crystal  space group  system  method  remark  highest phonon wavenumber at q = 0 (without LO–TO splitting) [1/cm]
rhombohedral ordered Sn₀.₈₇₅Si₀.₁₂₅  R3m  +0.75% biaxial strain parallel to (112̄0)  PET-OMAD-S (machine-learned potential)  without LO-TO splitting  305